Calculated properties

[r²SCAN] Sr5Tl3 (I4/mcm): volume = 39.4 Å³ per atom
[r2SCAN, of the electrons alone, at long wavelengths] Na(NH3)I (P21/m, #11): n_max − n_min = 0.034, refr. index = 1.660
[r²SCAN] BiI2Br (Imm2): me* = 0.25 mₑ
[r2SCAN+D4] AcAsS (P4mm, #99): calculated smallest direct band-gap energy Eg,dir = 0.22 eV
[HSE06] Pb5Ta4O15 (P-3m1, #164): heat of formation = -2.19 eV atom⁻¹
[r²SCAN] Li3La3W2O12 (P1, #1): heat of formation = -2.94 eV atom⁻¹
[r²SCAN] KFeSeS (C2/m, #12): net magnetic moment μ = 0.00 Bohr magnetons per atom
[GGA-PBEsol] Ir2TaGa (I4/mmm, #139): heat of formation = -0.58 eV atom⁻¹